Q: What does HSE06@PBE give for Hg2P3Cl (C2/c, No. 15) (+1.6% uniaxial deformation along [100])?
A: The theoretical Eg (direct) is 2.169 eV.

Q: What does PBE+D3(BJ) give for PtSnS4 (P2/m, No. 10) (under an applied pressure of 1 GPa) (remark: without LO-TO splitting)?
A: The ω_max(Γ) is 336 cm^-1.

Task: estimate the PBE+D3(BJ) result for SnZrS4 (P-3m1, No. 164).
Answer: volume 22.2 Å³ per atom

Q: What does SevenNet-l3i5 (machine-learned potential) give for SnTiS4 (Imma, No. 74)?
A: The formation energy from the elements is -0.81 eV/atom.